1. NaLiNb2O6 (R3): DFT (PBEsol) theoretical bandgap energy 3.12 eV
2. NiPt2Co (Cmmm): DFT (PBEsol) lattice parameter a 5.341 angstrom, b-axis lattice constant 14.45 angstrom, c-axis lattice parameter 2.671 angstrom, density ρ 16.36 g/cm^3, ⟨dNN⟩ 2.605 angstrom, average distance between Pt and its 12 nearest neighbours 2.632 angstrom